With rev-vdW-DF2//r2SCAN+rVV10, we obtain for a neutral Be atom on Ga's site in bare (001) face of GaAs with the β-type centered (4×4) reconstruction (1.28 nm² cell) (remark: r2SCAN+rVV10 missed its lab check) a segregation energy from the ninth atomic layer to the third atomic layer (negative if favourable) of -0.05 eV, a segregation energy from the ninth atomic layer to the fifth atomic layer (negative if favourable) of 0.11 eV and a segregation energy from the ninth atomic layer to the seventh atomic layer (negative if favourable) of 0.05 eV.

With HSE06-D3(BJ)//r2SCAN+rVV10, we obtain for a neutral S atom on P's site in H-covered InP(001)-2×2 (one H on each dimer, 1.39 nm² cell) (remark: r2SCAN+rVV10 missed its lab check) a segregation energy from the ninth atomic layer to the third atomic layer (negative if favourable) of -0.39 eV, a segregation energy from the ninth atomic layer to the fifth atomic layer (negative if favourable) of -0.15 eV and a segregation energy from the ninth atomic layer to the seventh atomic layer (negative if favourable) of -0.08 eV.